Hf₂Ta₆B₆C₅ in P-6m2 by r²SCAN => ΔH_f -0.73 eV/atom
V₃WC₃ (vanadium tungsten carbide) in I-43m by r²SCAN => ΔH_f -0.51 eV/atom